Computed values

r²SCAN on HSE06 geometries gives the (B_Si–H_i) defect complex in low quartz (SiO2) (charge +1, spin 1/2, about C1 symmetry, nucleus: Si with 4 O at 1.60 to 1.65 Å, 3.39 Å from the atom with the most spin) (remark: HSE06, which gave the structure, may spread the hole too far) a net spin on the atom (in its Voronoi cell) of -0.003 electrons.
PBEsol on HSE06 geometries gives the Fe_i defect in monoclinic HfO2 (charge +2, spin 2, about Ci symmetry, nucleus: Fe with 4 O at 1.94 to 1.98 Å and 2 Hf at 2.54 Å, part of the defect and with the most spin) a net spin on the atom (in its Voronoi cell) of 3.407 electrons.
PBEsol on HSE06 geometries predicts that the H_i defect in 4H-SiC (4H polytype, charge 0, spin 1/2, about C3v symmetry, nucleus: Si with 4 C at 1.88 to 1.89 Å, 3.95 Å from the atom with the most spin, mean of 3 alike) (remark: this charge is never the stable one) has a net spin on the atom (in its Voronoi cell) of 0.018 electrons.
r²SCAN on HSE06 geometries predicts that interstitial vanadium (V, which isn't a vacancy) in diamond cubic Si (space group Fd-3m) (charge +1, spin 2, about D2d symmetry, nucleus: Si with 4 Si at 2.33 to 2.35 Å, 4.81 Å from the atom with the most spin, mean of 4 alike) (remark: the ground state is unsure) has a net spin on the atom (in its Voronoi cell) of 0.015 electrons.
DD-PBE0 on HSE06 geometries gives the O_N defect in beta-Si3N4 (space group P63/m, No. 176) (charge -2, spin 1/2, on the N site with 3 Si at a mean 1.74 Å, about C1 symmetry, nucleus: Si with 4 N at 1.73 to 1.74 Å, 3.1 Å from the atom with the most spin) (remark: this charge is never the stable one) a net spin on the atom (in its Voronoi cell) of 0.016 electrons.
DD-PBE0 on HSE06 geometries predicts that the (Al_Si–H_i) defect complex in sinoite (Si2N2O) (charge +1, spin 1/2, about C1 symmetry, nucleus: Al with 1 O at 1.68 Å and 3 N at 1.78 to 1.93 Å, part of the defect, 1.88 Å from the atom with the most spin) has a net spin on the atom (in its Voronoi cell) of -0.002 electrons.
DD-PBE0 on HSE06 geometries gives the C_O defect in tetragonal rutile SnO2 (charge -1, spin 1/2, about C2v symmetry, nucleus: Sn with 6 O at 1.99 to 2.08 Å, 4.72 Å from the atom with the most spin) a net spin on the atom (in its Voronoi cell) of -0.001 electrons.
PBEsol on HSE06 geometries gives the (Va_Ge–Va_Ge) defect complex in alpha-Ge (at the measured lattice, charge -2, spin 1, about C2h symmetry, nucleus: Ge with 3 Ge at 2.48 to 2.52 Å, with the most spin, mean of 4 alike) (remark: the ground state is unsure; probably depends on the cell's size) a net spin on the atom (in its Voronoi cell) of 0.099 electrons.
r²SCAN on HSE06 geometries gives the (F_O–Va_O) defect complex in corundum (Al2O3) (charge 0, spin 1/2, about C1 symmetry, nucleus: Al with 4 O at 1.84 to 1.97 Å and 1 F at 2.07 Å, 2.62 Å from the atom with the most spin) a net spin on the atom (in its Voronoi cell) of 0.233 electrons.